PtNi3GeSi3 (space group Pm), (001) plane strained biaxially by +0.8%
functional: PBE
electronic density of states near the Fermi level (within about 0.2 eV): 0.315 states/eV per atom
E_strained − E_unstrained: 1.216 meV atom⁻¹
average of the two in-plane principal stresses (tension taken as positive): 1.909 GPa